Calculated properties

Within r2SCAN+U, harmonic, monoclinic Al2VO4(PO4) [C2] is found to have a softest zone-centre optic mode frequency (r²SCAN+U, negative when imaginary) of 39 cm^-1, a highest Γ-point phonon frequency without LO-TO splitting (r2SCAN+U) of 1194 cm^-1, a wavenumber of the softest cell-doubling mode from r²SCAN+U (negative when imaginary) of 21 cm^-1, a lowest phonon frequency ω_min in r2SCAN+U (negative if imaginary, otherwise set to 0) of 0 cm^-1, a highest lattice vibrational frequency from r2SCAN with a Hubbard U correction of 1217 cm^-1 and a r²SCAN+U mean phonon frequency ⟨ω⟩ of 501 cm^-1.